1. a single Au adatom on monolayer MoTe2: r2SCAN+rVV10 distance to the nearest Te atom (at its lowest site) 2.85 Å, height above the clean surface's outermost atom (at its lowest site) 2.00 Å, Bader charge (at its lowest site) -0.23 e, magnitude of its Hirshfeld spin moment (at its lowest site) 0.37 μB